TiCa2Se4 (space group Pbam, #55) by r2SCAN -> D_calc 4.26 g/cc, formation energy ΔEcp relative to the most competing phases 107 meV atom⁻¹, cohesive energy per atom 4.49 eV per atom